First-principles data

Sr5PdPt (space group P21/m) / r2SCAN meta-GGA / ΔEf: -0.47 eV/atom